Computed values

Within TASK on r²SCAN geometries, F-43m SiGe containing 3.7×10²⁰ cm⁻³ of Bi_Ge defects (1.56% of Ge sites) (chemically ordered alloy, periodic neutral impurities, r2SCAN lattice of the undoped host, spin-orbit coupling neglected) (remark: the same calculation in HSE06 missed its lab check) is found to have a theoretical change in E_g on adding as many electrons to the undoped host in jellium of -0.013 eV, an optical effective mass of the undoped host with the same number of electrons added in a jellium background of 0.322 m_0 and an unscreened plasma frequency of the undoped host with the same number of electrons in a jellium background of 1.25 eV.

Sn-substituted R3m InGaZnO4 (Ga-site fraction 4%, dopant density 4.9×10²⁰ cm⁻³) (Ga/Zn layer-ordered crystal, periodic neutral dopants, pristine r2SCAN cell, no SOC) was studied in TASK on r²SCAN geometries (remark: the same calculation in HSE06 missed its lab check), where its theoretical change in E_g on adding as many electrons to the undoped host in jellium equals -0.011 eV, its optical band gap widening (undoped host, same electron concentration, jellium background) equals 0.714 eV, its optical effective mass of the undoped host with the same number of electrons added in a jellium background equals 0.367 m_0 and its unscreened plasma frequency of the undoped host with the same number of electrons in a jellium background equals 1.36 eV.